Sn8Se5S3 [P1, #1] by r2SCAN+rVV10 → mean distance from Se to its 3 nearest neighbours 2.772 Å
Rb2H2Te [C2/c, #15], (0 1 0) slab, 8.9 Å thick by DFT-LDA → ionization potential 3.77 eV
CsLiPbSe2, film with its surfaces parallel to the (001) planes, ca. 10 Å thick, in the ordered crystal's own setting, outermost Cs sites occupied by Rb by DFT-LDA → theoretical band gap 1.35 eV
Zn4SiGe3O12 [R3, #146] by GGA-PBEsol → volume 9.3 Å³ per atom